Crystal & Space group & System & Functional & Remark & Formation energy [eV per atom] & measured \\
\hline
monoclinic InGa$_{2}$AlSb$_{4}$ & Pm, #6 & - & PET-OMat-S (machine-learned potential) & - & -0.12 & - \\
SiO2 & P6222 & - & r2SCAN meta-GGA & doubtful: it includes the strain energy of another functional's geometry & -3.04 & SiO2 (α-quartz, P3221): formation enthalpy -910.7 kJ/mol (298 K) \\
orthorhombic Cd$_{3}$ZnS$_{2}$Se$_{2}$ & Cmm2, #35 & - & PET-OMat-S (machine-learned potential) & - & -0.65 & - \\
TaNbN2 & Ama2 & - & r2SCAN meta-GGA & doubtful: it includes the strain energy of another functional's geometry & -1.31 & - \\
rhombohedral AsSb$_{3}$Se$_{2}$Te$_{4}$ & R3m, #160 & - & MACE-MPA-0+D3(BJ) (machine-learned potential) & - & -0.14 & - \\
Pb3ZrO5 & I4/mcm & - & WC & doubtful: it includes the strain energy of another functional's geometry & -1.75 & - \\
hexagonal Ni$_{4}$SiGe & P$\bar{6}$m2, #187 & - & r2SCAN meta-GGA & - & -0.34 & - \\
orthorhombic Sn$_{9}$Ge$_{3}$O$_{16}$ & C222, #21 & - & DFT (PBEsol) & - & -1.50 & - \\
rhombohedral Al$_{2}$TeSe & R3m, #160 & - & r2SCAN+D3(BJ) & - & -0.59 & - \\
orthorhombic Al$_{3}$P$_{2}$As & Imm2, #44 & - & PBE+D4 & - & -0.55 & - \\
tetragonal MnHg$_{2}$S$_{3}$ & I$\bar{4}$m2, #119 & - & r2SCAN+rVV10 & doubtful: it includes the strain energy of another functional's geometry & -0.55 & - \\
orthorhombic Ni$_{6}$GeSi$_{5}$ & Pmm2, #25 & - & DFT (PBE) & doubtful: it includes the strain energy of another functional's geometry & -0.38 & - \\
InGa2Al3As6 & P31m & - & r2SCAN meta-GGA & - & -0.52 & - \\
rhombohedral Ga$_{4}$Se$_{3}$S & R3m, #160 & - & PET-OMat-S+D3(BJ) (machine-learned potential) & - & -0.59 & - \\
orthorhombic TiFePt$_{2}$Ni$_{4}$ & Pmmm, #47 & - & PET-OMat-S (machine-learned potential) & - & -0.41 & - \\
tetragonal YMnF$_{6}$ & P4$_{2}$/mcm, #132 & - & PBE+U & - & -3.56 & - \\
Sn2Sb2Te5 & P-1 & P-1 order with 50% unlike pairs & DFT-LDA & doubtful: it includes the strain energy of another functional's geometry & -0.13 & - \\
rhombohedral Ag$_{2}$TaNbO$_{6}$ & R$\bar{3}$, #148 & - & DFT (PBEsol) & - & -1.96 & - \\
orthorhombic Ba$_{2}$ZrTiO$_{6}$ & Amm2, #38 & - & SCAN & doubtful: it includes the strain energy of another functional's geometry & -3.59 & - \\
orthorhombic SnSi$_{3}$C$_{2}$Ge$_{2}$ & Pmm2, #25 & - & rev-vdW-DF2 & doubtful: it includes the strain energy of another functional's geometry & 0.32 & - \\
monoclinic BaPd$_{2}$As$_{2}$ & C2/m, #12 & - & RPBE & - & -0.76 & - \\
tetragonal CaNi$_{2}$As$_{2}$ & I4/mmm, #139 & - & PET-OMat-S (machine-learned potential) & - & -0.66 & - \\
trigonal In$_{2}$B$_{2}$N$_{3}$P & P3m1, #156 & - & PBE+D3(BJ) & - & 0.29 & - \\
Ta5MoC3N3 & Imm2 & - & AM05 & doubtful: it includes the strain energy of another functional's geometry & -0.70 & - \\
monoclinic HfSn$_{2}$SiO$_{8}$ & P2/m, #10 & - & SevenNet-l3i5 (machine-learned potential) & - & -2.26 & - \\
Zr$_{3}$SSe$_{2}$Te$_{3}$ & - & freestanding sheet & MACE-MPA-0 (machine-learned potential) & doubtful: it includes the strain energy of another functional's geometry & -1.15 & - \\
cubic AuCuIn & F$\bar{4}$3m, #216 & - & DFT (PBEsol) & - & 0.00 & - \\
Ta2MoCN2 & P-6m2 & - & DFT (PBEsol) & - & -0.79 & - \\
HfRuSi & P-62m & - & r2SCAN meta-GGA & - & -0.99 & - \\
Ag2CoV2O7 & P-421m & - & PBE+U & - & -1.65 & - \\
hexagonal MnPd$_{3}$B$_{2}$C$_{2}$ & P$\bar{6}$m2, #187 & - & DFT-LDA & - & 0.44 & - \\
La3AlC & Pm-3m & - & PET-OMat-S (machine-learned potential) & - & -0.23 & - \\